Simulation summary

With r2SCAN+rVV10, we obtain for PrMnO4(110) [P2_1/c, monoclinic] (against: Si) (remark: about 0.4 eV more on a face of like energy; 4f levels left out) a semi-local DFT ionization potential (IP) of 6.04 eV and an electron affinity χ from a semilocal functional of 4.68 eV.
With r2SCAN, we obtain for HfZr3CN3 [Pm-3m] an E_form of -1.7 eV atom⁻¹.